ZrTiSi2O8 in P1 / r²SCAN / calculated band gap Eg 4.57 eV